| Crystal | Case | Method | Remark | E_form,min + E_mig (long-range), charge +2 [eV] |
|---|---|---|---|---|
| oxygen vacancy in amorphous InGaZnO4 (cooling rate 270 K/ps) | N = 168 atoms, sample 4, EF − E_CBM = 0, with respect to ½O2 | r2SCAN | a learned potential made the glass; not checked against measurements; corrected for the glass's own relaxation | 3.42 |